MnP-type IrSi (Pnma), wavelength: 633, thickness: 10 by r²SCAN, from the optical spectrum → Drude plasma energy ħω_p 3.80 eV